Ba2CdSe3 in Pnma | r2SCAN+rVV10 | ρ 5.55 g/cm3 | decomposition energy ΔEd (compound minus competing phases) -29 meV/atom | E_coh 4.17 eV atom⁻¹